1. La2Pd6GaSi (Pmmn): DFT-r2SCAN 5d-projected electron count per La site in the occupied bands 1.8, E_F-referenced center of mass of the occupied La 5d partial DOS -2.88 eV, 4f-projected electron count per La site in the occupied bands 0.2, E_F-referenced center of mass of the occupied La 4f partial DOS -2.39 eV, 4d-projected electron count per Pd site in the occupied bands 9.3, E_F-referenced center of mass of the occupied Pd 4d partial DOS -3.37 eV
2. Cs4Ce3YSe8 (R-3m): r²SCAN+rVV10 4p-projected electron count per Se site in the occupied bands 4.8, VBM-referenced center of mass of the occupied Se 4p partial DOS -2.66 eV
3. Ni2Rh9Ir (P4/mmm): DFT-r2SCAN 3d-projected electron count per Ni site in the occupied bands 8.7, E_F-referenced center of mass of the occupied Ni 3d partial DOS -2.18 eV, 4d-projected electron count per Rh site in the occupied bands 8.2, E_F-referenced center of mass of the occupied Rh 4d partial DOS -3.11 eV, 5d-projected electron count per Ir site in the occupied bands 7.8, E_F-referenced center of mass of the occupied Ir 5d partial DOS -3.77 eV
4. CaLaNiRh (Amm2): DFT-r2SCAN 5d-projected electron count per La site in the occupied bands 2.3, E_F-referenced center of mass of the occupied La 5d partial DOS -2.04 eV, 4f-projected electron count per La site in the occupied bands 0.2, E_F-referenced center of mass of the occupied La 4f partial DOS -1.59 eV, 3d-projected electron count per Ni site in the occupied bands 9.0, E_F-referenced center of mass of the occupied Ni 3d partial DOS -1.35 eV
5. Y8NiAu2 (C2/m): DFT-r2SCAN 4d-projected electron count per Y site in the occupied bands 2.1, E_F-referenced center of mass of the occupied Y 4d partial DOS -1.37 eV, 3d-projected electron count per Ni site in the occupied bands 8.8, E_F-referenced center of mass of the occupied Ni 3d partial DOS -2.04 eV, 5d-projected electron count per Au site in the occupied bands 9.5, E_F-referenced center of mass of the occupied Au 5d partial DOS -5.06 eV
6. Sc2ZrGa3 (Cmmm): DFT-r2SCAN 3d-projected electron count per Sc site in the occupied bands 1.9, E_F-referenced center of mass of the occupied Sc 3d partial DOS -2.11 eV, 4d-projected electron count per Zr site in the occupied bands 3.2, E_F-referenced center of mass of the occupied Zr 4d partial DOS -2.21 eV, 4s-projected electron count per Ga site in the occupied bands 1.2, E_F-referenced center of mass of the occupied Ga 4s partial DOS -6.95 eV
7. Y2SnI2 (R-3m): r²SCAN+rVV10 4d-projected electron count per Y site in the occupied bands 1.9, VBM-referenced center of mass of the occupied Y 4d partial DOS -2.56 eV, 5s-projected electron count per Sn site in the occupied bands 1.4, VBM-referenced center of mass of the occupied Sn 5s partial DOS -7.05 eV, 5p-projected electron count per Sn site in the occupied bands 3.3, VBM-referenced center of mass of the occupied Sn 5p partial DOS -1.40 eV
8. niobium metal (Fddd): DFT-r2SCAN 4d-projected electron count per Nb site in the occupied bands 4.2, E_F-referenced center of mass of the occupied Nb 4d partial DOS -1.83 eV
9. La6NiTe2 (P-62m): r²SCAN+rVV10 5d-projected electron count per La site in the occupied bands 2.3, E_F-referenced center of mass of the occupied La 5d partial DOS -1.60 eV, 4f-projected electron count per La site in the occupied bands 0.1, E_F-referenced center of mass of the occupied La 4f partial DOS -1.31 eV, 3d-projected electron count per Ni site in the occupied bands 8.8, E_F-referenced center of mass of the occupied Ni 3d partial DOS -2.01 eV
10. C14H11N3O4 (P21): r²SCAN+rVV10 2p-projected electron count per N site in the occupied bands 3.0, VBM-referenced center of mass of the occupied N 2p partial DOS -6.52 eV
11. Y4GeBi2 (I-42d): r²SCAN+rVV10 4d-projected electron count per Y site in the occupied bands 2.1, E_F-referenced center of mass of the occupied Y 4d partial DOS -2.25 eV, 4s-projected electron count per Ge site in the occupied bands 1.4, E_F-referenced center of mass of the occupied Ge 4s partial DOS -8.49 eV, 4p-projected electron count per Ge site in the occupied bands 3.2, E_F-referenced center of mass of the occupied Ge 4p partial DOS -2.17 eV
12. CsCoTiSe3 (P21/m): r²SCAN+rVV10 5p-projected electron count per Cs site in the occupied bands 6.0, VBM-referenced center of mass of the occupied Cs 5p partial DOS -9.32 eV, 3d-projected electron count per Co site in the occupied bands 7.7, VBM-referenced center of mass of the occupied Co 3d partial DOS -2.39 eV, 3d-projected electron count per Ti site in the occupied bands 2.7, VBM-referenced center of mass of the occupied Ti 3d partial DOS -2.69 eV
13. TiNiPdZn (I-4m2): DFT-r2SCAN 3d-projected electron count per Zn site in the occupied bands 9.9, E_F-referenced center of mass of the occupied Zn 3d partial DOS -7.80 eV
14. TlVO3 (Pbcm): DFT-r2SCAN 6s-projected electron count per Tl site in the occupied bands 1.9, VBM-referenced center of mass of the occupied Tl 6s partial DOS -2.26 eV, 6p-projected electron count per Tl site in the occupied bands 0.5, VBM-referenced center of mass of the occupied Tl 6p partial DOS -2.87 eV, 3d-projected electron count per V site in the occupied bands 3.0, VBM-referenced center of mass of the occupied V 3d partial DOS -3.11 eV
15. SrPt2In2 (I4/mmm): DFT-r2SCAN 5d-projected electron count per Pt site in the occupied bands 9.2, E_F-referenced center of mass of the occupied Pt 5d partial DOS -3.20 eV, 5s-projected electron count per In site in the occupied bands 1.2, E_F-referenced center of mass of the occupied In 5s partial DOS -5.91 eV, 5p-projected electron count per In site in the occupied bands 2.1, E_F-referenced center of mass of the occupied In 5p partial DOS -3.52 eV
16. LaHo2TaO7 (Cmcm): DFT-r2SCAN 5d-projected electron count per La site in the occupied bands 1.1, VBM-referenced center of mass of the occupied La 5d partial DOS -2.21 eV, 4f-projected electron count per La site in the occupied bands 0.2, VBM-referenced center of mass of the occupied La 4f partial DOS -1.10 eV, 5d-projected electron count per Ho site in the occupied bands 1.2, VBM-referenced center of mass of the occupied Ho 5d partial DOS -2.43 eV